According to rev-vdW-DF2, RhCp(CO)2 adsorbed on Rh(111) precovered with 10.2 O per nm² (1.57 nm² cell) has a shortest Rh(adsorbate)–Rh(surface) bond length of 2.62 Å, a shortest C–Rh bond length between adsorbate and surface of 1.96 Å, a max. Rh-C bond length (adsorbate) of 2.29 Å, a maximum C-C bond length within the adsorbate of 1.44 Å and a d(C–O) in the adsorbate of 1.17 Å.